First-principles data

GGA-PBEsol gives FeSi2 (Cmce) (-3% biaxial strain in the (010) plane) (remark: doubtful: two programs disagree under PBEsol) an electron band mass of 4.05 mₑ.
PBEsol+SOC predicts that CrTa2Ge3C6 (P3m1, No. 156) has a density of states within about 0.4 eV of the Fermi energy of 0.361 states/eV per atom, a largest single-site spin moment (m_max) of 1.916 Bohr magnetons and a maximum magnitude of the site-projected orbital moment of 0.020 Bohr magnetons.
TPSS predicts that Sn4Ni8CaSr (I422, No. 97) (under biaxial strain of +0.8% in the (110) plane) has a calculated bandgap of 0.00 eV.
HSE06 hybrid DFT predicts that ZnPbMg2Te4 (Pm, No. 6) has a volume of 34.2 Å³/atom.
GGA-PBEsol predicts that La2FeCoO6 (R-3) has a net spin moment of 0.50 μ_B/atom.
r2SCAN meta-GGA predicts that MnTa5 (Cmmm, No. 65) (-4.5% equibiaxial strain in (001), other strain components zero) has an average nearest-neighbor distance ⟨dNN⟩ of 2.651 Å, a shortest Ta–neighbor distance in the first coordination shell of 2.584 Å and a maximum distance from Ta to its first-shell neighbors of 3.213 Å.
GGA-PBEsol gives CuAgIn5 (I4mm, No. 107) a theoretical density of 8.293 g cm⁻³, an average nearest-neighbor distance ⟨dNN⟩ of 2.931 Å, a cell parameter a of 3.147 Å, a length of lattice vector c of 30.14 Å and an avg. NN distance at the In site (12 neighbors) of 3.176 Å.
r2SCAN meta-GGA gives Ca4Se3 (R-3m) (+1.5% biaxial strain in the (11-20) plane) a density of states within about 0.2 eV of the Fermi energy of 0.143 states/eV per atom, a strain energy of 3.221 meV per atom and a ⟨σ∥⟩ (tension positive) of 1.234 GPa.
r2SCAN meta-GGA gives MnAg2MgO4 (P2/m, No. 10) a volume of 11.8 Å³/atom.
HSE06 hybrid DFT predicts that HfNi4Au (F-43m) (remark: without LO-TO splitting) has a top zone-centre optical mode of 372 cm^-1.
CHGNet 0.3.0 (machine-learned potential) predicts that Pt8SeS7 (P1, No. 1) (-1.6% uniaxial strain parallel to [010]) has a volume of 17.9 Å³/atom.
r2SCAN meta-GGA gives Hg2CdMgS4 (R3m, No. 160) a bulk modulus B of 59 GPa.
r2SCAN meta-GGA gives CrSn2O6 (P42/mnm) (-0.8% uniaxial strain along [110]) a calculated bandgap of 0.33 eV.
AM05 predicts that In2LaTlCl6 (R3, No. 146) has a volume of 36.3 Å³/atom.
optPBE-vdW gives Co5CuP (P4/mmm) a net spin moment of 0.87 μ_B/atom.
MACE-MPA-0 (machine-learned potential) gives Ba2ScBiNb2O9 (Cmmm) a formation energy from the elements of -2.70 eV/atom.
r2SCAN meta-GGA gives Mg2Co10As3P (C2) (remark: doubtful: it relaxed to a cell whose proportions differ from the given one's by over 8%) a density of states within about 0.4 eV of the Fermi energy of 0.687 states/eV per atom, an electron spin polarization in an energy window around EF of -44.91 % and a largest single-site spin moment (m_max) of 2.141 Bohr magnetons.
MACE-MPA-0 (machine-learned potential) predicts that Bi2GeO5 (Cmc21) has a formation energy from the elements of -1.60 eV/atom.
PET-OMat-S (machine-learned potential) predicts that CdSnBi2 (P4/mmm) has a bulk modulus B of 48 GPa.
HISS predicts that Ni3CrSe2S2 (Cmm2, No. 35) has a density of states within about 0.2 eV of the Fermi energy of 0.462 states/eV per atom.
N12 gives MnGaLi2Se4 (P2/m, No. 10) (nonmagnetic calculation) a density of states within about 0.4 eV of the Fermi energy of 0.855 states/eV per atom.
HSE06+D3 predicts that CGa4Br6O (R3m, No. 160) (at 1 GPa) has a calculated min. direct gap of 3.240 eV.
DFT-LDA predicts that BI3 (P6_3/m, No. 176) (at 8 GPa) has an elastic constant C33 of 86.18 GPa, an elastic constant C44 of 19.13 GPa and a ν (Hill average) of 0.278.
r2SCAN meta-GGA predicts that Pb3SeOI2 (Cm, No. 8) has an electron band mass of 0.32 mₑ.